## La2Ga3Ge (Pmm2)
r²SCAN results
states at the Fermi level: 0.38 per eV per atom

## monoclinic C₁₁H₁₃BrO (#4)
HSE results
calculated least direct gap: 5.03 eV
calculated band gap with spin-orbit coupling: 4.88 eV

## tetragonal Au₅MgTe (#123)
r²SCAN results
volume: 20 Å³ per atom

## Lu4O4Se3 (Amm2)
r²SCAN results
electron density of states mass: 0.75 m_e
effective density of conduction states at 300 K: 1.6e+19 per cm³
distance to the next conduction band: 1.50 eV
hole mass: 0.59 m_e
hole density of states mass: 0.82 m_e
effective density of valence states at 300 K: 1.9e+19 per cm³

## orthorhombic Al₂F₂O₄Sn (#62)
r²SCAN results
electrons per atom (filled shells, O 2p): 5.1
band centre from the valence band top (filled shells, O 2p): -2.24 eV
electrons per atom (filled shells, F 2p): 5.7
band centre from the valence band top (filled shells, F 2p): -3.75 eV

## orthorhombic Ga₄PdPtSr₂ (#38)
r²SCAN results
interband ε2 (0.5 eV): 46
interband ε2 (0.75 eV): 48
interband ε2 (1 eV): 31
interband ε2 (1.25 eV): 28
interband ε2 (1.5 eV): 20
interband ε2 (2 eV): 11

## rhombohedral Ca₂NiZn (#160)
r²SCAN+rVV10 results
mean Bader charge (Ca): 1.05 e
mean Bader charge (Ni): -1.34 e
mean Bader charge (Zn): -0.75 e

## Y2MgS3 (I4/mmm)
r²SCAN results
mean Bader charge (Y): 1.70 e
mean Bader charge (Mg): 1.71 e
mean Bader charge (S): -1.71 e

## α-As2Te3 (C2/m)
r²SCAN+rVV10 results
mean Bader basin volume (As): 21.7 Å³
mean Bader basin volume (Te): 34.4 Å³

## Ca4MnTa3N8 (R-3m)
r²SCAN results
mean Bader basin volume (Ca): 11.2 Å³
mean Bader basin volume (Mn): 9.6 Å³
mean Bader basin volume (Ta): 10.4 Å³
mean Bader basin volume (N): 13.5 Å³

## hexagonal CoScTi (#189)
r²SCAN results
bulk modulus: 118 GPa

## hexagonal AuIrRhZn₃Zr₃ (#174)
r²SCAN results
states at the Fermi level per eV per atom of its element (Zr 4d): 0.88
states at the Fermi level per eV per atom of its element (Rh 4d): 0.33
states at the Fermi level per eV per atom of its element (Ir 5d): 0.37
states at the Fermi level per eV per atom of its element (Au 5d): 0.053
states at the Fermi level per eV per atom of its element (Zn 3d): 0.009

## Nb5W2 (I4/mmm)
r²SCAN results
remark: metallic, and in good metals electrons carry most of the heat
bulk over shear modulus: 4.16
longitudinal sound speed: 4.90 km/s
transverse sound speed: 2.09 km/s
mean sound speed: 2.36 km/s
Debye temperature: 272 K
minimum lattice thermal conductivity: 0.76 W/(m K)

## monoclinic AgO₈S₂Te (#12)
r²SCAN+rVV10 results
hole mass (at 8° from [101]): 1.5 m_e
hole mass (at 2° from [10−1]): 5.8 m_e
hole mass (along b): 7.5 m_e

## monoclinic GeLi₂S₄Zr (#10)
r²SCAN results
mean Bader basin volume (Li): 3.8 Å³
mean Bader basin volume (Zr): 12.6 Å³
mean Bader basin volume (Ge): 15.2 Å³
mean Bader basin volume (S): 28.1 Å³

## tetragonal Au₂BaGe₂ (#139)
r²SCAN results
states at the Fermi level: 0.35 per eV per atom

## monoclinic CrKP₂Se₇ (#5)
HSE results
calculated least direct gap: 2.36 eV

## tetragonal Mg₂Pt₉Zr (#123)
r²SCAN results
calculated band gap with spin-orbit coupling: 0.00 eV

## tetragonal Ag₄InSr₂Zn₃ (#115)
r²SCAN results
states at the Fermi level per eV per atom of its element (Sr 4d): 0.69
states at the Fermi level per eV per atom of its element (Ag 4d): 0.044
states at the Fermi level per eV per atom of its element (Zn 3d): 0.006
states at the Fermi level per eV per atom of its element (In 5s): 0.047
states at the Fermi level per eV per atom of its element (In 5p): 0.94

## hexagonal GaRhTi (#189)
r²SCAN results
volume: 15 Å³ per atom

## tetragonal Hf₂O₅Se₂Y₂ (#139)
r²SCAN shifted to the HSE06 gap results
refractive index at 589 nm (across c): 2.38
refractive index at 589 nm (along c): 2.37

## monoclinic LaP₅ (lanthanum pentaphosphide) (#11)
r²SCAN results
volume: 22 Å³ per atom

## rhombohedral Ba₃LiO₆Ta (#167)
r²SCAN results
mean Bader charge (Li): 0.91 e
mean Bader charge (Ba): 1.55 e
mean Bader charge (Ta): 2.93 e
mean Bader charge (O): -1.41 e

## tetragonal BaRh₂Zn₂ (#139)
r²SCAN results
reflectance (450 nm): 49 %
reflectance (550 nm): 49 %
reflectance (633 nm): 48 %
reflectance (650 nm): 47 %